[HSE06-D3(BJ)//r2SCAN+rVV10] Si(100)-(2×1) fully covered by NH2–Si–Si–H dimers, all oriented the same way within the row, etch step (*Si)2(*SiH)Si(NH2) + H2O(g) + H2O(g) → (*Si)2(*SiH)Si(OH) + H2O(g) + NH3(g) (H2O replacing NH2, with a second H2O as the proton's relay), 1.18 nm² cell (remark: r2SCAN+rVV10 missed its lab check on barriers): activation barrier (from the adsorbed state) = 0.99 eV, transition-state energy (relative to the separated reactants) = -0.09 eV, reverse barrier (from the adsorbed products) = 0.92 eV
[rev-vdW-DF2//r2SCAN+rVV10] a-SiO2 (4.1 OH/nm²), reaction OH* + toluidine → C7H8N* + H2O (toluidine = p-toluidine), 1.45 nm² cell (remark: r2SCAN+rVV10 missed its lab check on barriers; one patch of a glass that a learned potential made; the slab has a lower form): activation barrier (from the adsorbed state) = 1.67 eV, transition-state energy (relative to the separated reactants) = 0.57 eV